r2SCAN+rVV10 predicts that a He_i× center in Zr4PN2 (space group No. 63) (28 atoms/cell) has a mean density of states in a window of roughly ±0.4 eV centred on E_F of 0.415 states/eV per atom.